{"compound": "SnC", "space_group": "Fm-3m", "system": "Ga on the Sn site, site fraction 1/16", "method": "PBE+D3", "remark": "doubtful: it includes the strain energy of another functional's geometry", "substitution energy [eV]": -0.06}
{"compound": "LaAlO3", "space_group": "Imma", "system": "Sn on the Al site, site fraction 1/8", "method": "r2SCAN", "substitution energy [eV]": 7.59}
{"compound": "WSiC2", "space_group": "P3m1", "system": "P on the C site (next to 4 Si), -0.5% biaxial strain in the (0001) plane (indexed on the ordered cell), 1 in 16", "method": "PET-OMat-S (machine-learned potential)", "substitution energy [eV]": 1.08}
{"compound": "ZnSiSb2", "space_group": "R3m", "system": "Al substituting for Si, 1 in 13", "method": "PBEsol", "substitution energy [eV]": -0.74}
{"compound": "tetragonal PtS", "system": "N on the S site, site fraction 1/16", "method": "PBEsol", "substitution energy [eV]": 2.90}
{"compound": "ScGaAlInO6", "space_group": "R3", "system": "Mg on the Sc site, site fraction 1/4", "method": "r2SCAN+rVV10", "substitution energy [eV]": 4.96}
{"compound": "TiMoS2Se2", "space_group": "P3m1", "system": "P on the Se site (next to 3 Ti), site fraction 1/8", "method": "PET-OMat-S (machine-learned potential)", "remark": "doubtful: it includes the strain energy of another functional's geometry", "substitution energy [eV]": 1.74}
{"compound": "Mo2SSe2Te", "space_group": "P3m1", "system": "Sb substituting for Te (site 2 of 2), 1 in 6", "method": "MACE-MPA-0+D3(BJ) (machine-learned potential)", "substitution energy [eV]": 0.53}